Relaxed structures from a DFT study of the aqueous equilibrium [As(H2PO4)(OH)2] + H3PO4 ⇌ [As(H2PO4)2(OH)] + H2O; ligand, in any protonation state: phosphate

They can include metastable forms and fragments. Learned potentials proposed many of the starting structures.

A dissolved species (1 As, 5 H, 9 O and 2 P atoms, singlet), relaxed in B3LYP-D4 in a continuum of water:
17
pbc="F F F"
As 1.858 0.48 0.622
O 1.63 -1.294 0.224
P 0.771 -2.182 -0.77
O 0.521 -1.269 -2.039
O 1.427 -3.456 -1.106
O -0.615 -2.435 -0.08
O 0.241 0.709 1.495
P -1.248 0.926 1.043
O -1.995 1.622 2.237
O -1.948 -0.334 0.698
O -1.212 2.001 -0.109
O 1.205 1.116 -0.967
H -0.409 1.901 -0.681
H 0.678 -0.304 -1.873
H -1.644 2.485 2.522
H 1.88 1.652 -1.423
H -1.139 -1.619 0.207

A dissolved species (1 As, 7 H, 10 O and 2 P atoms, singlet), relaxed in B3LYP-D4 in a continuum of water:
20
pbc="F F F"
As 0.09 -0.579 1.288
O -0.166 0.928 0.262
P 0.892 2.048 -0.098
O 2.093 2.002 0.764
O 1.123 1.92 -1.637
O 0.099 3.418 -0.036
O 0.971 -1.489 -0.171
P 0.585 -1.632 -1.672
O 1.292 -2.93 -2.229
O 0.997 -0.492 -2.534
O -0.966 -1.925 -1.714
O -1.554 -1.147 0.784
O -1.101 0.887 2.986
H 0.061 3.819 0.85
H 1.062 -3.761 -1.777
H 1.088 0.97 -2.009
H -1.416 -1.719 -0.849
H -1.867 -1.833 1.401
H -1.324 0.347 3.762
H -1.96 1.167 2.628

A dissolved species (1 As, 5 H, 9 O and 2 P atoms, singlet), relaxed in B3LYP-D4 in a continuum of water:
17
pbc="F F F"
As -0.096 -0.778 -2.159
O -0.4 -1.785 -0.611
P -0.48 -1.582 0.939
O -1.581 -0.494 1.231
O -1.07 -2.915 1.526
O 0.833 -1.283 1.565
O 1.11 0.419 -1.378
P 0.941 1.506 -0.254
O 1.556 2.851 -0.776
O 1.867 1.057 0.927
O -0.491 1.699 0.11
O -1.538 0.251 -2.097
H -1.913 -3.22 1.144
H 1.596 0.151 1.28
H -1.31 0.414 0.916
H -1.521 0.871 -1.334
H 2.497 2.837 -1.03

A dissolved species with 12 outer waters (1 As, 29 H, 21 O and 2 P atoms, singlet), relaxed in B3LYP-D4 in a continuum of water:
53
pbc="F F F"
As 0.91 -0.468 -3.912
O 0.074 -1.585 -2.662
P -0.622 -1.438 -1.266
O -1.716 -0.335 -1.461
O -1.296 -2.794 -0.967
O 0.359 -1.049 -0.189
O 1.842 0.585 -2.695
P 1.452 1.83 -1.806
O 2.609 2.854 -1.881
O 1.447 1.288 -0.325
O 0.15 2.42 -2.232
O -0.423 0.656 -4.234
H -2.384 -2.84 -1.037
H 0.993 0.381 -0.226
H -2.017 0.181 -0.607
H -0.479 1.359 -3.538
H 3.566 2.555 -1.593
O 2.571 -1.863 1.34
H 1.797 -1.719 0.756
H 3.184 -1.135 1.098
O 3.83 1.186 3.488
H 3.506 2.081 3.67
H 3.058 0.592 3.655
O -1.574 3.353 -0.303
H -2.245 3.902 -0.737
H -0.967 3.063 -1.025
O -3.755 -2.847 -1.1
H -4.026 -2.267 -0.332
H -3.944 -2.3 -1.902
O 4.925 2.17 -1.127
H 4.734 1.547 -0.376
H 5.389 1.643 -1.796
O 1.747 -0.626 3.634
H 2.053 -1.175 2.863
H 1.742 -1.225 4.396
O -0.692 -0.4 2.277
H -0.297 -0.7 1.427
H 0.074 -0.365 2.893
O -2.603 -2.24 2.896
H -2.271 -3.113 2.639
H -1.855 -1.615 2.711
O -4.311 -1.239 0.984
H -3.751 -1.635 1.697
H -3.864 -0.394 0.784
O -2.44 0.965 0.584
H -2.18 1.892 0.331
H -1.839 0.696 1.313
O 3.942 0.576 0.81
H 3.982 0.871 1.754
H 3.065 0.875 0.495
O -3.812 -1.082 -3.208
H -3.097 -0.627 -2.718
H -4.542 -0.445 -3.24

A dissolved species with 12 outer waters (1 As, 31 H, 22 O and 2 P atoms, singlet), relaxed in B3LYP-D4 in a continuum of water:
56
pbc="F F F"
As -0.472 -0.489 0.483
O -1.629 0.921 0.242
P -1.241 2.328 -0.37
O 0.249 2.489 -0.412
O -1.93 2.38 -1.777
O -1.981 3.406 0.453
O -0.56 -1.044 -1.277
P -1.772 -1.209 -2.262
O -1.376 -2.353 -3.234
O -2.094 0.042 -3.009
O -2.992 -1.699 -1.383
O -1.849 -1.504 1.079
O -0.75 1.387 3.737
H -1.543 3.612 1.413
H -0.944 -3.174 -2.767
H -1.995 1.499 -2.266
H -2.778 -1.819 -0.422
H -1.427 -2.198 1.645
H -0.018 0.773 3.505
H -1.582 0.91 3.509
O 2.705 -1.337 -0.7
H 2.451 -1.161 -1.637
H 2.581 -0.493 -0.208
O 0.111 -2.858 2.481
H 0.108 -3.608 3.095
H 0.573 -3.173 1.663
O 0.374 0.845 -4.262
H 0.715 1.621 -3.756
H -0.51 0.657 -3.889
O -0.263 -4.307 -2.045
H -0.917 -4.915 -1.666
H 0.275 -3.984 -1.274
O 1.278 -3.472 0.07
H 1.942 -4.17 0.184
H 1.8 -2.659 -0.191
O 1.455 2.935 -2.818
H 1.062 2.794 -1.924
H 2.402 2.762 -2.705
O 2.435 0.996 0.858
H 2.064 0.569 1.659
H 1.692 1.502 0.474
O -3.12 0.122 3.022
H -2.789 -0.498 2.337
H -3.485 -0.445 3.718
O 2.033 -1.134 -3.363
H 2.819 -1.079 -3.926
H 1.428 -0.422 -3.699
O 1.448 4.343 1.286
H 1.097 3.714 0.616
H 2.246 3.913 1.631
O 1.372 -0.388 3.152
H 0.995 -1.281 2.982
H 1.956 -0.495 3.918
O -0.884 3.836 2.64
H 0.023 4.078 2.329
H -0.791 2.934 3.058
